First-principles data

formula, space group, case, functional, remark, result
gaseous AlH(NEtMe), -, name: (ethylmethylamido)hydridoaluminium, ωB97M-V//ωB97X-D3(BJ), -, Al 3p contribution to the orbital from which the electron is removed in vertical ionisation 44 %; Al 3s contribution to the orbital from which the electron is removed in vertical ionisation 30 %; H 1s contribution to the orbital from which the electron is removed in vertical ionisation 13 %; share of the vertical-ionization hole orbital not accounted for by the isolated atoms' occupied shells 6 %; RMS radius of the orbital vacated by vertical ionization 1.8 angstrom
GaN, P6_3mc, "S substituting for N at the I1 intrinsic stacking fault on (0001), charge +1", r²SCAN, not checked against measurements, "dopant segregation energy at the site closest to the fault plane, taken from the side of the polar fault with the lower dopant energy, negative values meaning segregation is favored 0.027 eV; minimum segregation energy over sites near the planar fault, for the side of the polar fault on which the defect has the lower energy, negative if bound to the fault -0.021 eV"
gas-phase dissociation NbO(OMe)2 → NbO(OMe) + OCH3, -, -, PBE0-D3(BJ)//ωB97X-D3(BJ), not checked against measurements, ΔE_diss(0 K) 4.69 eV
Hf-substitutional Nb in freestanding ML 1T-HfS2, -, -, r²SCAN+rVV10, such values missed their lab check, (−2/−1) thermodynamic transition level above the valence band edge 2.00 eV; (−2/−1) thermodynamic transition level below the conduction band edge -0.37 eV; ε(-1/-2) vs. vacuum -4.71 eV
"bare WC(0001), ending in W", -, "tetrakis(dimethylamido)hafnium adsorbed, 0.88 nm² cell", rev-vdW-DF2//r²SCAN+rVV10, not checked against measurements, molecular ΔE_ads (negative for binding) -3.59 eV
reaction cyclo[CCCHCHCH]* → CHCHCHCC* on Al-terminated RuAl(100) precovered with 5.6 Cl per nm², -, 1.07 nm² cell, harmonic transition-state theory on r²SCAN+rVV10//rev-vdW-DF2, the same calculation in rev-vdW-DF2 missed its lab check on clean surfaces' barriers; the surface itself rearranges; the search may have missed a lower arrangement of the layer, log₁₀ of the backward rate constant kb (s⁻¹) at 300 °C 3.7
reaction Mo(N(CH3)2)* → Mo(CH3NCH2)* + H* on Si-terminated Mo3Si(110), -, -, harmonic transition-state theory on optB88-vdW//rev-vdW-DF2, "the same calculation in rev-vdW-DF2 missed its lab check on barriers; the barrier may be too low, as DFT didn't follow the whole path", "log10 of the forward rate coefficient in s⁻¹ at 200 °C 5.7; log10 of the forward rate coefficient in s⁻¹ at 300 °C 7.2; log10 of the forward rate coefficient in s⁻¹ at 400 °C 8.2; log10 of the reverse rate coefficient in s⁻¹ per surface site at 300 °C, for unit coverages of the reacting species 10.6"
"Ta(NMe2)5 adsorbed on AlN(0001), with NH2 on three in four of the top Al atoms and NH3 on the rest", -, "coverage 1.00 per nm², intact", r²SCAN+rVV10, the slab has an unscreened polarization field, net QTAIM charge of the adsorbate 0.00 e; adsorption-induced vacuum level shift -0.31 eV